Computed values

Formula; Symmetry; Method; Compression modulus [GPa]; expt.
Li (elemental lithium); Im-3m, #229; r2SCAN meta-GGA; 14; bulk modulus 12 GPa (bcc)
rutile GeO2; P42/mnm; PET-OMAD, Reuss's bound at 300 K, on a structure that the potential relaxed and DFT didn't; 209; bulk modulus 257.6 GPa (rutile structure, 298 K, adiabatic)